MACE-MPA-0 (machine-learned potential) predicts that KAl2TaO6 [R-3, No. 148] has a mean atomic volume of 12.5 A^3/atom.
DFT-PBEsol gives CuVF6 [R-3, No. 148] a mean atomic volume of 12.1 A^3/atom.
SevenNet-l3i5 (machine-learned potential) gives BaCoGa6 [P4/mmm, No. 123] (at 15 GPa) a mean atomic volume of 16.7 A^3/atom.
DFT-r2SCAN gives Cd4S2SeTe [P3m1] a mean atomic volume of 28.6 A^3/atom.
DFT-r2SCAN gives LiNa2F4 [Fd-3m, No. 227] a mean atomic volume of 12.5 A^3/atom.
r2SCAN+D3(BJ)-ATM gives Ta5Rh [Cmmm, No. 65] a mean atomic volume of 17.1 A^3/atom.
DFT-r2SCAN predicts that MgHg2Zn3Te6 [Pmm2] (at 1 GPa) has a mean atomic volume of 31.0 A^3/atom.
PET-OMat-S (machine-learned potential) gives Co2Ni3Al4 [Pmmm, No. 47] a mean atomic volume of 14.5 A^3/atom.
DFT-PBEsol predicts that SmSnO [P4/nmm, No. 129] has a mean atomic volume of 21.1 A^3/atom.
SevenNet-l3i5 (machine-learned potential) predicts that Ge5Si4C [Imm2, No. 44] (-0.5% biaxial strain in the (001) plane) has a mean atomic volume of 19.6 A^3/atom.
PET-OMAD-S+D3(BJ) (machine-learned potential) gives Mg4WTe3O16 [C2] (-3% biaxial strain in the (001) plane) a mean atomic volume of 10.7 A^3/atom.
rev-vdW-DF2 gives SnBr2I2 [C2/c, No. 15] (at 1.5 GPa) a mean atomic volume of 35.5 A^3/atom.